Simulation summary

Q: What does HSE give for Mg$_{4}$ZnO$_{5}$ (space group I4/m)?
A: The volume is 9.4 Å³/atom.

Task: estimate the LDA result for Th2CN (space group R-3m).
Answer: volume 17.6 Å³/atom

Task: estimate the r²SCAN result for Sr$_{3}$ZnO$_{4}$ (space group R-3c).
Answer: volume 15.6 Å³/atom

Q: What does r2SCAN+rVV10 give for Bi$_{3}$TeS$_{2}$ (space group P-3m1)?
A: The volume is 29.8 Å³/atom.

Q: What does HSE give for LiCdAlTe$_{3}$ (space group Cm)?
A: The volume is 31.6 Å³/atom.

Task: estimate the r²SCAN result for LaRhGa$_{6}$ (space group P4/mmm).
Answer: volume 18.7 Å³/atom

Task: estimate the r²SCAN result for Cu$_{2}$ZnGeTe$_{2}$S$_{2}$ (space group C2).
Answer: volume 22.5 Å³/atom

Q: What does r²SCAN give for hexagonal Laves phase VBe$_{2}$?
A: The volume is 9.7 Å³/atom.

Task: estimate the r²SCAN result for MgTlIn (space group P-62m).
Answer: volume 26.1 Å³/atom

Task: estimate the r²SCAN result for Zr6Ti12O (space group R-3m).
Answer: volume 18.5 Å³/atom

Q: What does r²SCAN give for Ge$_{5}$Te$_{6}$ (space group C2/m)?
A: The volume is 31.0 Å³/atom.

Task: estimate the r²SCAN result for Y$_{6}$AlSi$_{2}$ (space group Immm).
Answer: volume 26.1 Å³/atom